Q: What does DFT (PBEsol) give for a Ga atom occupying a Si lattice site in willemite-II Si3N4 (substituted fraction x = 1/12) (remark: doubtful)?
A: The net magnetic moment of the simulation cell (spin only) is 1 μB.

Task: estimate the DFT (r2SCAN) result for the (100) surface of HfTiGeSi3 [C2] (film thickness 6.5 Å).
Answer: E_vac − E_F 4.17 eV

Q: What does DFT (PBEsol) give for the (11-20) surface of ordered W0.5Mo0.5N [P3m1] (film thickness 4.4 Å)?
A: The ⟨d_NN⟩ is 1.954 Å, the slab thickness d between the centres of the outermost atoms is 3.163 Å and the separation of the closest pair of atoms is 1.909 Å.

Task: estimate the vdW-DF-cx result for an atomically thin sheet of ordered InCl0.5Br0.5 [Amm2] (thickness 1 layer) (remark: doubtful).
Answer: CBM depth below vacuum 2.38 eV